DFT results

According to PBE0-D3(BJ)/SMD//B3LYP-D4, the aqueous cleavage of the Si-C bond of Si(OH)3-CH2OH (a cluster model of a low-k film, as made or after a plasma) by acid hydrolysis with H3O⁺ (3 extra explicit H2O, [etchant] = 1 M, associative alternative to the lowest pathway found) (remark: this method missed its lab check; probably too high, as the hydronium must stay beside the bond) has a ΔG‡ at 25 °C (maximum rise in G from the reactants or any prior minimum) of 196.1 kJ mol⁻¹. According to HSE06 (partly with r²SCAN force constants) + T-matrix and Boltzmann transport, N on O's site in ZnInGaO4 [R3m] (ordered model, (3 Ga + 1 Zn)-coordinated O site, neutral, 1 unpaired electron, averaged over directions) (remark: the same calculation in r2SCAN missed its lab check; leaves out scattering by the defect's spin or reorientation; the real, disordered material conducts heat much less well) has a defect concentration at which κ_latt(300 K) is 10% below its defect-free value of 8e+20 per cm³.